Calculated properties

| formula | space group | case | functional | theoretical energy band gap [eV] | observed |
|---|---|---|---|---|---|
| CrCdAlF6 | P312 | - | DD-RSH-CAM | 5.26 | - |
| tetragonal platinous sulfide | P4₂/m | -3% uniaxial strain along [110] | r²SCAN+rVV10 | 0.38 | unstrained PtS (P42/mmc): optical gap = 0.8 eV (300 K, direct) |